- Σ33 (225)[1-10] symmetric tilt grain boundary in rock-salt MgO: r²SCAN largest cavity radius, center to nearest nucleus 2.45 Å
- Σ27 (115)[1-10] symmetric tilt grain boundary in diamond-cubic C: r²SCAN (remark: a lower structure may exist) largest cavity radius, center to nearest nucleus 2.05 Å
- the Σ7 (21-30)[0001] symmetric tilt grain boundary in hcp Hf: r²SCAN (remark: may depend on the cell's size) largest cavity radius, center to nearest nucleus 2.26 Å
- the Σ27 (552)[1-10] symmetric tilt grain boundary in bcc Ta: r²SCAN (remark: may depend on the cell's size) largest cavity radius, center to nearest nucleus 2.22 Å
- asymmetric 26.5° grain boundary (7 -12 4)/(-13 -6 2) (Σ19) in CsCl-type NiAl: r²SCAN radius of the largest sphere containing no nuclei 2.19 Å
- Os2Al3-type Ru2Al3 90° (1 0 -3)/(-5 3 6) asymmetric GB: r²SCAN radius of the largest sphere containing no nuclei 2.14 Å
- asymmetric 40.5° grain boundary (5 -14 3)/(-5 -13 6) (Σ23) in CsCl-type RuAl: r²SCAN radius of the largest sphere containing no nuclei 2.18 Å
- Σ3 [1-10] (11-1)/(-1-15) asymmetrical tilt grain boundary in bcc tungsten: r²SCAN largest cavity radius, center to nearest nucleus 2.14 Å
- (3 3 10)[1-10] symmetric tilt grain boundary in WSi2 with the C11b structure: r²SCAN largest cavity radius, center to nearest nucleus 2.15 Å
- (021) twin boundary of monoclinic ZrO2: r²SCAN (remark: a lower structure may exist; may depend on the cell's size) largest cavity radius, center to nearest nucleus 2.20 Å
- Σ33 [11-2] symmetrical tilt boundary with a (714) boundary plane in f.c.c. iridium: r²SCAN largest cavity radius, center to nearest nucleus 2.29 Å
- the Σ9 (221)[1-10] symmetric tilt grain boundary in fcc Cu: r²SCAN largest cavity radius, center to nearest nucleus 1.96 Å
- Σ19 (331)[1-10] symmetric tilt grain boundary in diamond-cubic Si: r²SCAN largest cavity radius, center to nearest nucleus 2.69 Å
- [1-210] symmetric tilt grain boundary with (30-37) boundary plane in hcp Ru: r²SCAN largest cavity radius, center to nearest nucleus 2.11 Å
- Σ39 (752)[-111] symmetric tilt grain boundary in fcc Rh: r²SCAN largest cavity radius, center to nearest nucleus 2.22 Å
- Σ67(337)[1-10] symmetric tilt boundary in an fcc Al bicrystal: r²SCAN (remark: a lower structure may exist; may depend on the cell's size) largest cavity radius, center to nearest nucleus 2.16 Å
- Σ3 [1-10]((22-1)/(001)) asymmetric tilt GB of fcc Au: r²SCAN largest cavity radius, center to nearest nucleus 2.20 Å
- Σ5 (310)[001] symmetric tilt grain boundary in fluorite NiSi2: r²SCAN largest cavity radius, center to nearest nucleus 2.58 Å
- a fault with a vector of about [0.67 -0.33 0.16], which began as the Al-rich antiphase boundary on (1 1 1) with displacement vector 1/2[1 -1 1] in CsCl-type IrAl: r²SCAN (remark: it slid to another displacement vector as it relaxed) radius of the largest sphere containing no nuclei 2.11 Å
- Σ19 (331)[1-10] symmetric tilt grain boundary in diamond-cubic Ge: r²SCAN largest cavity radius, center to nearest nucleus 2.81 Å
- WC(40-43) twin GB (WC prototype): r²SCAN largest cavity radius, center to nearest nucleus 2.09 Å
- (110) twin grain boundary in MnP-structure NiSi: r²SCAN largest cavity radius, center to nearest nucleus 1.94 Å
- Σ59 (7-13)[11-2] symmetric tilt grain boundary in rock-salt TiC: r²SCAN largest cavity radius, center to nearest nucleus 2.03 Å
- Σ3 (0001) twin boundary in corundum Al2O3: r²SCAN largest cavity radius, center to nearest nucleus 1.94 Å